Crystal	Symmetry	Case	Method	Remark	Surface energy [J/m²]
α-RbC2N3(100) surface	-	t_film = 8.6 Å	PW91	doubtful: it includes the strain energy of another functional's geometry	0.14
MgZnO2	P3m1	(11-20) surface, 9.8 Å film	BLYP	doubtful: it includes the strain energy of another functional's geometry	1.05
Ca3H2I4(100) surface	I4/mmm, #139	t_film = 4.5 Å	DFT (PBEsol)	-	0.23
monoclinic In2Ge2O7(110) surface	-	t_film = 15.7 Å	MACE-MPA-0 (machine-learned potential)	-	0.75
Al2CS(11-20) surface	R3m, #160	t_film = 10.4 Å	PBE+D2	doubtful: it includes the strain energy of another functional's geometry	1.42
BaCuRuAs2(100) surface	I-4m2, #119	t_film = 8.3 Å	MACE-MPA-0 (machine-learned potential)	-	0.65
Ti2SO(010) surface	Imm2, #44	t_film = 6.1 Å	DFT (PBE)	-	1.53
ThPd	Pnma	(001) surface, 8.7 Å film	r2SCAN+SOC	doubtful: it includes the strain energy of another functional's geometry	1.48
PtCdPb	P4/nmm	(100) surface, 14.2 Å film	DFT-LDA	doubtful: it includes the strain energy of another functional's geometry	0.78
La2ScInO6(010) surface	P21/c, #14	t_film = 11.7 Å	WC	doubtful: it includes the strain energy of another functional's geometry	1.19
Cd3Se2Te	Cmc21	(110) surface, 4.3 Å film	PET-OMAD-S (machine-learned potential)	-	0.24
E-phase TiNiSi(100) surface	-	t_film = 9.2 Å	MACE-MPA-0 (machine-learned potential)	-	2.64
ordered Sc0.6Al0.4N(100) surface	C2/m, #12	t_film = 8.8 Å	MACE-MPA-0 (machine-learned potential)	-	2.62
SnS2(110) surface	I-42d, #122	t_film = 7.6 Å	RPBE+D3	doubtful: it includes the strain energy of another functional's geometry	0.68
Cs2CdF4(001) surface	I4/mmm, #139	t_film = 22.3 Å	vdW-DF-cx	doubtful: it includes the strain energy of another functional's geometry	0.22
In3Ga2AlP6(100) surface	C2, #5	t_film = 6.0 Å	DFT (PBE)	doubtful: it includes the strain energy of another functional's geometry	0.71